DFT results

- Re₃Mn₃In₂C₂ (space group P4mm), (110) plane strained biaxially by +0.5%: GGA-PBEsol (remark: not the ground state) density of states N(E) averaged over approximately E_F ± 0.2 eV 0.938 states/eV per atom, degree of spin polarisation around E_F 0.25 %, maximum local spin moment 2.024 μ_B, total energy per atom referenced to zero strain 0.479 meV per atom, direction-averaged in-plane stress σ_ip (positive for tension) 1.141 GPa
- CoNiO2 (space group R-3m): GGA-PBE density of states N(E) averaged over approximately E_F ± 0.2 eV 0.684 states/eV per atom, ⟨v_F⟩ 1.227 10⁵ m/s, degree of spin polarisation around E_F -99.94 %, maximum local spin moment 2.378 μ_B
- VGe₂As (space group R3m): GGA-PBE density of states N(E) averaged over approximately E_F ± 0.2 eV 0.641 states/eV per atom, ⟨v_F⟩ 2.802 10⁵ m/s
- Ni (space group Fm-3m): r²SCAN density of states N(E) averaged over approximately E_F ± 0.2 eV 1.275 states/eV per atom, ⟨v_F⟩ 3.434 10⁵ m/s, degree of spin polarisation around E_F -77.56 %, maximum local spin moment 0.737 μ_B [experimental value: ordered moment 0.6 μB (fcc, for Ni, 0 K, neutron diffraction)]
- WIrO₆ (space group P4/mmm), (100) biaxial strain, ε_∥ = +1%, ε_⊥ = 0: GGA-PBE density of states N(E) averaged over approximately E_F ± 0.2 eV 0.418 states/eV per atom, total energy per atom referenced to zero strain 3.994 meV per atom, direction-averaged in-plane stress σ_ip (positive for tension) 4.832 GPa
- NbN (space group Fm-3m): DFT-LDA density of states N(E) averaged over approximately E_F ± 0.2 eV 0.455 states/eV per atom, ⟨v_F⟩ 8.725 10⁵ m/s
- CaCuO2 (space group P4/mmm): GGA-PBEsol density of states N(E) averaged over approximately E_F ± 0.2 eV 0.177 states/eV per atom, ⟨v_F⟩ 6.650 10⁵ m/s, G_VRH 71.32 GPa, Hill-averaged Young's modulus 181.9 GPa, elastic tensor component C11 330.1 GPa, elastic tensor component C12 158.6 GPa
- PdAu₃Sn (space group P3m1): revTPSS density of states N(E) averaged over approximately E_F ± 0.2 eV 0.415 states/eV per atom
- SnP₂ (space group P2₁/m): PBE+D3(BJ) (remark: doubtful) density of states N(E) averaged over approximately E_F ± 0.2 eV 0.135 states/eV per atom
- Si (space group I4/mmm): GGA-PBE density of states N(E) averaged over approximately E_F ± 0.2 eV 0.400 states/eV per atom, ⟨v_F⟩ 17.58 10⁵ m/s, ΔE with respect to the β-tin structure 191.4 meV per atom
- ZrMoNi₆ (space group Pmm2): GGA-PBEsol density of states N(E) averaged over approximately E_F ± 0.2 eV 0.814 states/eV per atom
- TaNb₂C₃ (space group Amm2): r²SCAN density of states N(E) averaged over approximately E_F ± 0.2 eV 0.771 states/eV per atom